DFT results

Compound	Case	Theory	Remark	⁶¹Ni quadrupole coupling constant [MHz]
rutile titanium dioxide	Ni_Ti center, charge +2, spin 1, about Cs symmetry, nucleus: Ni with 6 O at 1.85 to 1.87 Å, part of the defect, 1.86 Å from the atom with the most spin	r2SCAN on HSE06 geometries	not checked against measurements; a lower, rearranged state exists; the ground state is unsure; the sign means little, as η is near 1	-5.66